First-principles data

[r2SCAN] Pt₅Mg₂Li (#139): small-sphere absorption in water over the 400–700 nm range = 17 μm²/μm³, small-sphere absorption in water over the 700–1350 nm range = 4.9 μm²/μm³
[r2SCAN+rVV10] PaSc₂Rb₂Se₆ (#12): E(VB) − E(VB−1) in the spin channel of the valence-band maximum = 1.71 eV, magnitude of the VBM offset between spin channels = 1.61 eV
[r2SCAN+rVV10] C₂H₇O₈P₂Yb (#2): magnetization = 0.059 T
[r2SCAN] ZnMgGe (#62): 3d-projected electron count per Zn site in the occupied bands = 10, band center ε_3d − EF of occupied Zn states = -8.12 eV, 4s-projected electron count per Ge site in the occupied bands = 1.7, band center ε_4s − EF of occupied Ge states = -9.14 eV, 4p-projected electron count per Ge site in the occupied bands = 4.3, band center ε_4p − EF of occupied Ge states = -3.27 eV
[r2SCAN] Ru₂Sc₃Si₃ (#63): atomic volume = 16.8 A^3/atom
[r2SCAN] GdNaO₂ (#141): E(VB) − E(VB−1) in the spin channel of the valence-band maximum = 0.00 eV
[r2SCAN] Cu₈BaAs₄ (#87): principal component of the electric field gradient at the barium site = 4.82 ×10²¹ V/m², asymmetry parameter η of the Ba EFG tensor = 0.00, Ba quadrupolar coupling constant CQ (absolute value) = 27.5 MHz, Ba NQR frequency ν_NQR (highest line) = 13.8 MHz, principal component of the electric field gradient at the arsenic site = -3.88 ×10²¹ V/m², asymmetry parameter η of the As EFG tensor = 0.37
[r2SCAN] AlSc₂ (#139): DOS at EF = 0.94 per eV per atom
[r2SCAN] L10 PtCr: mean atoms-in-molecules (AIM) charge on Cr = 0.96 e, mean atoms-in-molecules (AIM) charge on Pt = -0.96 e
[r2SCAN+rVV10] Rb8Bi2Se (Immm): electron effective mass along [100] = 0.14 m_0, electron effective mass me* along the b direction = 0.17 m_0, conduction-band effective mass along c = 0.18 m_0
[r2SCAN shifted to the HSE06 gap] GaAsO₄ (gallium orthoarsenate) (#20): long-wavelength index of refraction = 1.64, high-frequency dielectric constant ε∞ = 2.70, n(589 nm) = 1.66, long-wavelength refractive-index anisotropy = 0.032, birefringence at a wavelength of 589 nm = 0.033, Vd = 51
[r2SCAN] Al₂Ni₈P (#71): atomic volume = 11.2 A^3/atom